Calculations on the gas-phase EI fragmentation pathway SbH2F + e⁻ → SbHF + H⁺ + 2e⁻ with ωB97M-V//ωB97X-D3(BJ) (remark: not checked against measurements) yield a thermodynamic threshold (T = 0 K) of 16.17 eV.